DFT results

Mo(110) (clean surface), surface Mo atom (bonded to 10 Mo, and to O and C of the adsorbate; 0.1 Å above the adsorbate-free surface's top heavy atom; one of 3 alike) beside intact adsorbed W(CO)6, coverage 0.89 per nm²
functional: RPBE ΔSCF on r2SCAN+rVV10 geometries
remark: its lab check passed, but had no case like this; partly dissociated, with a bond stretched by over 18%
Mo 3d5/2 binding energy (referenced to the Fermi level, calibrated to one measured line): 227.96 eV
binding energy offset of the molybdenum 3d5/2 photoemission peak from the substrate's own peak: 0.06 eV

(0001)-oriented β-Si3N4 with surface concentrations of 6.0 × 10¹⁴ NH2/cm² and 6.0 × 10¹⁴ NH/cm², C atom (in C4H10AlO; bonded to 3 H and Al) of the adsorbed product of the step N-H* + AlMe2(OiPr) → N-AlMe(OiPr)* + CH4, coverage 0.67 per nm²
functional: r2SCAN on r2SCAN+rVV10 geometries
remark: the product may have lower forms
ground-state Bader charge of C: -0.59 e
QTAIM charge of C in the presence of the core hole, including the hole's charge: -1.31 e
number of electrons gained by the adsorbate on core-hole formation from Bader analysis, which overestimates the charge transfer: 0.13

alpha-cristobalite SiO2 (101) surface, single silanol coverage 4.9 /nm², reaction Hf-O-H* + ZrCl4 → Hf-O-ZrCl3* + HCl (next cycle's ligand exchange; following O-H* + HfCl4 → O-HfCl3* + HCl and then O-HfCl3* + H2O → O-HfCl2(OH)* + HCl and then O-HfCl2(OH)* + H2O → O-HfCl(OH)2* + HCl and then O-HfCl(OH)2* + H2O → O-Hf(OH)3* + HCl; the grafted Hf is bonded to one O and one OH of the surface), 1.63 nm² cell
functional: RPBE//r2SCAN+rVV10
remark: not checked against measurements
reaction energy with both reactants and products at infinite separation: 0.10 eV
reaction energy ΔE, separated reactants → separated products, at the most favorable site found: 0.00 eV
reaction energy from separated reactants to adsorbed products, before desorption: 0.44 eV
energy cost of desorbing the gaseous product from the surface: -0.33 eV

exchange reaction Ni(CH2CHCH2)2(g) + AlH3(g) → NiH(CH2CHCH2)(g) + AlH2(CH2CHCH2)(g)
functional: transition-state theory with Eckart tunneling on ωB97M-V//ωB97X-D3(BJ)
remark: not checked against measurements; in ωB97M-V at 300 °C it's limited by the products' separation, so only an upper bound; overstated, as the saddle lies below the reactants; the pair may be trapped as a complex
log10(k∞/cm³ molecule⁻¹ s⁻¹) at 100 °C: -22.2
log10(k∞/cm³ molecule⁻¹ s⁻¹) at 200 °C: -18.9
log10(k∞/cm³ molecule⁻¹ s⁻¹) at 300 °C: -16.7
log10(k∞/cm³ molecule⁻¹ s⁻¹) at 400 °C: -15.2

gas-phase ligand exchange Pt(CH3)2(cod) + SiH2Cl2 → Pt(CH3)(cod)Cl + SiH2ClCH3, cod: 1,5-cyclooctadiene
functional: ωB97M-V//ωB97X-D3(BJ)
remark: not checked against measurements
H(products) − H(reactants) at 298 K: -34.5 kJ/mol
Gibbs free energy of the products relative to the reactants at 100 °C and 1 bar: -38.4 kJ/mol
Gibbs free energy of the products relative to the reactants at 200 °C and 1 bar: -39.3 kJ/mol
Gibbs free energy of the products relative to the reactants at 300 °C and 1 bar: -40.1 kJ/mol
Gibbs free energy of the products relative to the reactants at 400 °C and 1 bar: -40.9 kJ/mol

β-ZrF4(100) surface, reaction Zr* + 4 F* + 2 SiBr4(g) → Zr vacancy + ZrF2Br2(g) + 2 SiFBr3(g) at a top Zr atom (originally bonded to 6 F), 1.54 nm² cell
functional: ωB97M-V//r2SCAN+rVV10
remark: r2SCAN+rVV10 missed its lab check on which materials etch
overall reaction energy per removed atom: 2.85 eV

a-Al2O3 with an OH site density of 7.2 sites/nm², reaction O-H* + Ru(EtCp)(NC4H4) → O-Ru(EtCp)* + pyrrole (Ru(EtCp)(NC4H4) = (ethylcyclopentadienyl)(pyrrolyl)ruthenium), 1.11 nm² cell
functional: optB88-vdW//r2SCAN+rVV10
remark: not checked against measurements; one patch of a glass that a learned potential made; the slab has a lower form
ΔEr for forming the adsorbed products from the non-interacting reactants: -0.66 eV
reaction energy to the fully separated products, referenced to the separated reactants: -0.46 eV
reaction energy for desorption of the gaseous product: 0.20 eV

adsorbed atomic B on Si-terminated NbSi2(10-12)
functional: rev-vdW-DF2
adsorbate net charge from Bader charge analysis: -1.73 e
ΔΦ (after minus before adsorption) at one adsorbate per 1.53 nm²: -0.09 eV
highest harmonic wavenumber of the adsorbate: 635 cm⁻¹

aqueous-phase Si-N cleavage by HF + HCl in Si(NHSiH3)2(OH)-NHSiH3 (SiN cluster model), 3 further explicit waters, etchant at 1 mol/L, its parts already together, an alternative to the lowest path found, associative path
functional: r2SCAN-D4/SMD//B3LYP-D4
remark: this method missed its lab check; ωB97M-V's Si-N barriers are far below those from measured etch rates
Gibbs free energy barrier at 25 °C (largest rise from the reactants or any preceding minimum): 31.8 kJ/mol

additional cobalt atom in the amorphous CaMgSi2O6 matrix, mean over cells' lowest sites
functional: DD-PBE0 on r2SCAN geometries
remark: not checked against measurements; a learned potential made the glass
triple donor level (3+/2+) above Ev: 1.89 eV
double donor level (2+/1+) above Ev: 5.51 eV

entrance-channel complex of the gas-phase MoOF4 + SiCl3 → MoOF3 + SiCl3F abstraction, doublet
functional: PW6B95-D3(BJ)//ωB97X-D3(BJ)
remark: not checked against measurements
ΔH(298 K) relative to separated reactants: -22.0 kJ/mol

HfO2 (amorphous, 6.7 surface OH per nm²), reacted HI (split into I (on Hf) and H (on O)), coverage 0.84 per nm²
functional: r2SCAN on r2SCAN+rVV10 geometries
remark: one small patch, and a learned potential made the glass; other products may be lower
adsorption-induced vacuum level shift ΔE_vac (relative to the surface without adsorbate): 0.64 eV

IGZO (ZnInGaO4) (R3m), As_{In}, ordered model, neutral, averaged over directions
functional: PBEsol (partly with r2SCAN force constants) + T-matrix and Boltzmann transport
remark: the same calculation in r2SCAN missed its lab check; the real, disordered material conducts heat much less well
lattice thermal conductivity at 300 K for a defect concentration of 1 × 10¹⁷ cm⁻³: 23.2 W/(m·K)
lattice thermal conductivity at 300 K for a defect concentration of 1 × 10¹⁸ cm⁻³: 23.1 W/(m·K)
κL at 300 K with 1 × 10¹⁹ defects/cm³: 22.5 W/(m·K)
lattice thermal conductivity κL (300 K, 1e20 defects/cm³): 19.2 W/(m·K)
lattice thermal conductivity at 300 K for a defect concentration of 1 × 10²¹ cm⁻³: 12.4 W/(m·K)

the aqueous cleavage of the Si-Si bond of SiF3-Si(SiH3)3 (a cluster model of silicon) by OH⁻, 3 further explicit waters, etchant at 1 mol/L, associative path
functional: ωB97M-V/C-PCM//B3LYP-D4
remark: this method missed its lab check
ΔG(separated reactants → product complex) at 25 °C: -168.3 kJ/mol

Σ53 (6-41)[11-2] symmetric tilt grain boundary in fcc Ir
functional: r²SCAN
largest interstitial void radius, measured to the nearest nucleus: 2.17 Å

SiCl4/H/Si0.5Ge0.5(100)-(2×1) with 1 ML H, i.e. one H per surface dimer atom, coverage 0.82 per nm², intact
functional: HSE06-D3//r2SCAN+rVV10
remark: not checked against measurements; one random arrangement of the alloy
adsorption energy, negative when adsorption is favourable: -0.49 eV

Rh (Fm-3m), in tension along [110], other stresses relaxed
functional: r²SCAN
dilatation at 11.2% applied strain in tension: 4.1 %
dilatation at 12.5% applied strain in tension: 4.2 %

Si36F8O68 model of FSG (SiOF) containing 7 atom % F, one He atom, at one cell's lowest site, centred 2.91 Å from the nearest atom of the undisturbed glass, closest contact He to O 2.92 Å, at rest
functional: r2SCAN+rVV10
remark: the glass is a bond-switching model
largest harmonic wavenumber of the guest species with the host immobilized: 140 cm⁻¹
2nd largest harmonic wavenumber of the guest species with the host immobilized: 100 cm⁻¹
guest harm. vib. freq. (3rd highest, glass fixed): 70 cm⁻¹

amorphous In-Ga-Zn-O (In:Ga:Zn = 2:1:1), In atom (with a share of the trapped electrons; neighbours O at 2.16, 2.16, 2.24 and 2.48 Å; nearest metal In at 2.73 Å; 2.77 Å from the defect) at interstitial H (charge -1; as a hydroxyl; nearest metals In at 2.7 Å, In at 2.8 Å, In at 2.9 Å, Ga at 2.9 Å and Ga at 2.9 Å)
functional: r²SCAN
remark: such values missed their lab check, which had only other elements; a learned potential made the glass; metals trap two of the electrons, and in HSE06 such forms are almost never as stable as charge +1; includes a lasting rearrangement of the glass
C_Q(¹¹⁵In): 519 MHz
electric field gradient asymmetry parameter: 0.37

Si(001)-(2×1):H surface, apart from the reacting sites, reaction SiH2Cl2(g) → SiHCl2* + H* (dissociative adsorption) at neighbouring atoms of two dimers in one row (bare Si and bare Si), 2.36 nm² cell
functional: r2SCAN+rVV10
remark: not checked against measurements
ΔE_ads before reaction (negative if bound): -0.38 eV
ΔE_rxn from the separated reactants to the product: -2.59 eV

the gas-phase abstraction RuF5 + SiCl3 → RuF4 + SiCl3F
functional: collision theory for hard spheres 5 Å across
remark: not checked against measurements; no saddle was found, and the real rate may be far lower
decadic logarithm of an upper limit on the reaction rate constant in cm³ per molecule per second at 100 °C in the high-pressure limit: -9.6
decadic logarithm of an upper limit on the reaction rate constant in cm³ per molecule per second at 200 °C in the high-pressure limit: -9.6
decadic logarithm of an upper limit on the reaction rate constant in cm³ per molecule per second at 300 °C in the high-pressure limit: -9.5
decadic logarithm of an upper limit on the reaction rate constant in cm³ per molecule per second at 400 °C in the high-pressure limit: -9.5

CH3CH2CH2(ads) → CH3CH2CH(ads) + H(ads) on NiSi(010) (Ni/Si termination, b < a < c)
functional: harmonic transition-state theory on RPBE//rev-vdW-DF2
log10 of the forward rate coefficient in s⁻¹ at 200 °C: 0.2
log10 of the forward rate coefficient in s⁻¹ at 300 °C: 2.5
log10 of the forward rate coefficient in s⁻¹ at 400 °C: 4.1
log10 of the reverse rate coefficient in s⁻¹ per surface site at 300 °C, for unit coverages of the reacting species: 1.6

the reaction CH3CH(CH3)NCHCHNC(CH2)CH3* → CH3CH(CH3)NCHCHNC(CH)CH3* + H* on Al/Ni-terminated NiAl(110)
functional: harmonic transition-state theory on r2SCAN+rVV10//rev-vdW-DF2
remark: the same calculation in rev-vdW-DF2 missed its lab check on barriers
log10 of the forward rate coefficient in s⁻¹ at 200 °C: 8.5
log10 of the forward rate coefficient in s⁻¹ at 300 °C: 9.3
log10 of the forward rate coefficient in s⁻¹ at 400 °C: 9.9
log10 of the reverse rate coefficient in s⁻¹ per surface site at 300 °C, for unit coverages of the reacting species: 7.8
log10 of the reactive sticking probability at 300 °C: 0.0

hydrogenated amorphous silicon carbonitride (SiCN:H) with 39% H (modelled as Si36N22C28H54), reaction Si-H + H2O → Si-OH + H2 of one molecule with one Si-H bond, at one 1.49 Å bond picked as typical, with the attacked Si bonded to 1 H, 1 N and 2 C, and the leaving H to 1 Si
functional: r2SCAN+rVV10
remark: the glass is a bond-switching model
zero-point contribution to the precursor-state energy (referenced to the gas-phase molecule and pristine glass): 0.09 eV
ZPE correction to the TS energy (relative to the gas-phase molecule and the empty glass): -0.02 eV
reaction zero-point correction ΔZPE (vs. free gas and empty glass, by-product outgassed): -0.14 eV

neutral Ru atom interacting with a neutral Sb atom in vacuum, lowest electronic state found, spin-unrestricted
functional: scalar-relativistic r2SCAN
net number of unpaired spins at a separation of 0.35 Å: 1
net number of unpaired spins at a separation of 0.4 Å: 3
net number of unpaired spins at a separation of 0.45 Å: 3
net number of unpaired spins at a separation of 0.5 Å: 5
net number of unpaired spins at a separation of 0.6 Å: 3
net number of unpaired spins at a separation of 0.7 Å: 1

polar orthorhombic (Pca21) Hf0.5Zr0.5O2 with Mg on 3.12% of the cation sites and W on 3.12% of the cation sites, stress-free, one quasi-random Hf15Zr15MgWO64 cell, single domain, axis 1 the long one and 3 along the polarization as counted from fluorite
functional: HSE
remark: not checked against measurements
e33: -1.53 C m⁻²
e31: -2.60 C m⁻²
e32: -1.73 C m⁻²
e15: -0.43 C m⁻²
e24: 0.55 C m⁻²

the reaction CHCHCHCHCO* → CCHCHCHCO* + H* on Co(0001)
functional: harmonic transition-state theory on optB88-vdW//rev-vdW-DF2
remark: the same calculation in rev-vdW-DF2 missed its lab check on barriers
log10 of the forward rate coefficient in s⁻¹ at 200 °C: 9.8
log10 of the forward rate coefficient in s⁻¹ at 300 °C: 10.5
log10 of the forward rate coefficient in s⁻¹ at 400 °C: 10.9
log10 of the reverse rate coefficient in s⁻¹ per surface site at 300 °C, for unit coverages of the reacting species: 8.8

unsupported (110) nanosheet comprising 8 cationic layers of orthorhombic Pca21-ZrO2, polar axis c, with 1 × (O replaced by 2 Cl) on each face per 37 Å² cell
functional: r2SCAN+rVV10
remark: not checked against measurements
percentage change from bulk in the separation of cation layers 1 and 2 (labelled from the surface inwards, mean of upper and lower faces): -4.1 %
percentage change from bulk in the separation of cation layers 2 and 3 (labelled from the surface inwards, mean of upper and lower faces): 1.4 %
percentage change from bulk in the separation of cation layers 3 and 4 (labelled from the surface inwards, mean of upper and lower faces): 0.2 %
percentage change from bulk in the separation of cation layers 4 and 5 (labelled from the surface inwards, mean of upper and lower faces): 0.0 %

a shorted capacitor of tetragonal (P4mm) PbTiO3 (001) between Cr(001) electrodes, 17 cation planes thick, ending in TiO2, bcc Cr strained to fit the film, abrupt single-domain model
functional: LDA on r2SCAN+rVV10 geometries
remark: the same calculation in HSE06 missed its lab check; carriers spilled into the film in r2SCAN+rVV10, so barriers and fields reflect a pinned band edge, not the interface
Schottky barrier for electrons ΦBn (P away from the contact): 0.14 eV
φBn at the interface where P points from the film into the electrode: -0.29 eV
φBp at the interface where P points from the electrode into the film: 1.45 eV
Schottky barrier for holes ΦBp (P toward the contact): 1.89 eV

elemental tantalum (Ta) (Im-3m), vacancy-assisted Ni migration, on Ta's site, paired with a vacancy of Ta
functional: PBEsol on r2SCAN geometries
remark: not checked against measurements
activation energy for migration in three dimensions: 1.38 eV
highest saddle-point energy for solute jumps, relative to the most stable solute–vacancy pair: 1.38 eV
vacancy–solute binding energy, positive for attraction: 0.40 eV

tetragonal (P42/nmc) HfO2 with Er on 6.25% of the cation sites and compensating vacancies on 1.56% of the O sites, clamped to the polar phase's (001) plane at -2% biaxial strain, in its own lowest orientation, one quasi-random Hf30Er2O63 cell
functional: r²SCAN
remark: not checked against measurements
one third of the trace of the optical dielectric tensor: 4.71

amorphous In-Ga-Zn oxide (In:Ga:Zn = 5:1:6), O atom (bonded to 1 In and 3 Zn; 2.81 Å from the defect) at interstitial H (charge -1; as H on metal; nearest metals Zn at 1.7 Å, Zn at 1.7 Å, Zn at 1.8 Å, In at 2.9 Å and Zn at 3.3 Å)
functional: LAK on r2SCAN geometries
remark: such values missed their lab check; a learned potential made the glass; usually not the lowest form at this charge; includes a lasting rearrangement of the glass
¹⁷O C_Q: -3.39 MHz